Formula & Symmetry & System & Theory & Remark & Result \\
\hline
LaPtSbO6 & P-31m & - & r2SCAN+rVV10 & doubtful: it includes the strain energy of another functional's geometry & formation energy from the elements -2.00 eV atom⁻¹ \\
WNi4Al3 & I4/mmm & +2% uniaxial strain along [001] & HSE06 & - & N(E) within ~0.2 eV of E_F 0.363 states/eV per atom \\